oxygen atom transfer from adsorbed NiO(Me-amd) to the Ni(111) surface leaving adsorbed Ni(Me-amd), Me-amd: N,N'-dimethylacetamidinate; harmonic transition-state theory on optB88-vdW//rev-vdW-DF2 (remark: the same calculation in rev-vdW-DF2 missed its lab check on barriers); log10 of the forward rate constant in s⁻¹ (200 °C) 9.3; log10 of the forward rate constant in s⁻¹ (300 °C) 9.9; log10 of the forward rate constant in s⁻¹ (400 °C) 10.4; log10 of the backward rate constant in s⁻¹ (300 °C, per site at unit coverages) 11.8
an isolated pair of neutral Se and La atoms, lowest electronic state found, head-on collision, by centre-of-mass energy; scalar-relativistic Hartree-Fock (remark: not checked against measurements); distance of closest approach (at 1 eV) 2.027 Å; distance of closest approach (at 3 eV) 1.948 Å; distance of closest approach (at 10 eV) 1.776 Å; distance of closest approach (at 30 eV) 1.540 Å; distance of closest approach (at 100 eV) 1.226 Å; distance of closest approach (at 300 eV) 0.940 Å
corundum (Al$_2$O$_3$), ruthenium interstitial defect (Ru$_{\mathrm{i}}$), defect charge of -2; r²SCAN (remark: such values missed their lab check, which had only other elements); initial-state Al 2p binding-energy shift from the perfect crystal (one atom 1.8 Å from the defect's centre) -1.71 eV; initial-state Al 2p binding-energy shift from the perfect crystal (one atom 2.0 Å from the defect's centre) -1.40 eV; initial-state Al 2p binding-energy shift from the perfect crystal (one atom 2.1 Å from the defect's centre) -0.89 eV; initial-state Al 2p binding-energy shift from the perfect crystal (one atom 2.5 Å from the defect's centre) -1.97 eV; initial-state Al 2p binding-energy shift from the perfect crystal (one atom 2.8 Å from the defect's centre) -0.44 eV; initial-state Al 2p binding-energy shift from the perfect crystal (one atom 3.6 Å from the defect's centre) -0.83 eV
OH-terminated amorphous SiO$_2$ (4.1 OH nm⁻²), reaction O-H* + MoCl5 → O-MoCl4* + HCl at a full inhibitor layer of benzotriazole (bound by benzotriazole + OH* → C6H4N3* + H2O; 2.1 per nm²), A = 1.45 nm², P = 10 Pa; transition-state theory on HSE06-D3(BJ)//r2SCAN+rVV10 (remark: not checked against measurements; one patch of a glass that a learned potential made; the slab has a lower form; with estimated vibrations); Arrhenius activation energy of the reaction from the adsorbed state (400 °C) 1.06 eV; log10 of the rate constant of the reaction from the adsorbed state in s⁻¹ (400 °C) 5.2; log10 of the reverse rate constant in s⁻¹ (400 °C) 9.4; log10 of the reaction probability per collision (400 °C) -4.7
H adatom on the bare β-Si$_3$N$_4$(0001) surface, at an adsorbate coverage of 0.67 per square nanometre; r2SCAN+rVV10 (remark: not checked against measurements; the surface is metastable, as it has a lower form); adsorption energy (negative if bound) -3.40 eV; adsorption energy (against half a free H2 molecule) -1.06 eV
amorphous 5:1:6 indium-gallium-zinc oxide, metal with a share of the trapped electrons at an O vacancy holding one H (charge -1; with two electrons trapped on metals); HSE06 ΔSCF on r2SCAN geometries (remark: not checked against measurements; a learned potential made the glass; without the cell's charged background, about 0.2 eV higher per unit of positive charge; most sites may ionize in a larger cell; most sites are probably less stable than at charge +1); core-level Zn 2p binding-energy shift (relative to its element's mean in the defect-free film, mean over 5 sites where that is Zn) -0.34 eV; core-level Zn 2p binding-energy shift (relative to its element's mean in the defect-free film, lowest of 5 sites where that is Zn) -0.56 eV; core-level Zn 2p binding-energy shift (relative to its element's mean in the defect-free film, highest of 5 sites where that is Zn) -0.07 eV
Ru(chd)(CO)2 adsorbed on Ru(0001), chd: 1,3-cyclohexadiene; r2SCAN+rVV10//rev-vdW-DF2 (remark: the same calculation in rev-vdW-DF2 missed its lab check); formation energy (against Ru(s), CH4(g), H2O(g) and H2(g)) 7.85 eV
layered hexagonal phase of ZnO with a magnesium cation fraction of 16.7%, constrained to stay flat, in-plane lattice fixed to that of wurtzite (0001) at -3% biaxial strain, one Zn$_{40}$Mg$_8$O$_{48}$ special quasirandom structure; r2SCAN+rVV10; volume per cation site 23.14 Å³; c/a ratio 1.735; mean in-plane stress (positive if tensile) -15.4 GPa
Hf$_{0.5}$Zr$_{0.5}$O$_2$:Sc (6.25 cat%) in the monoclinic P21/c phase with compensating V_O on 1.56% of sites, in-plane lattice fixed to the polar phase's (111) plane at +2% biaxial strain, most stable orientation of this phase, one Hf$_{15}$Zr$_{15}$Sc$_2$O$_{63}$ special quasirandom structure; r2SCAN+rVV10 (remark: not checked against measurements); mean static permittivity (at fixed strain) 19.4; static permittivity normal to the film (at fixed strain, with its long axis at about 55° to the film's normal, its twofold axis at about 55° to the film's normal and the normal within its obtuse angle) 19.8; mean optical permittivity 4.83; lowest principal static permittivity (at fixed strain) 16.7; middle principal static permittivity (at fixed strain) 20.2; highest principal static permittivity (at fixed strain) 21.3
bare Si0.5Ge0.5(100), with buckled dimers (p(2×2)), GeCl4 adsorbed, 1.22 nm² cell, gas at 10 Pa; transition-state theory on optB88-vdW//r2SCAN+rVV10 (remark: not checked against measurements; one random arrangement of the alloy); log10 of the equilibrium fractional coverage by the intact molecule, ignoring reactions (250 °C) -6.9
gaseous SO2H2⁻, doublet, anion of: dihydridodioxosulfur; ωB97X-D3(BJ) (remark: the ion is at best metastable); Hirshfeld charge on the S atom 0.15 e; Hirshfeld charge on each O atom -0.48 e; Hirshfeld charge on each H atom -0.10 e; Hirshfeld spin population on the S atom 0.43; Hirshfeld spin population on each O atom 0.04; Hirshfeld spin population on each H atom 0.25
InGaZnO$_4$ in the amorphous phase, In atom (bonded to 5 O at 2.06 to 2.26 Å), quenched structure 1, no defects; HSE06 on r2SCAN geometries (remark: such values missed their lab check, which had only other elements; a learned potential made the glass); quadrupole coupling C_Q of ¹¹⁵In 325 MHz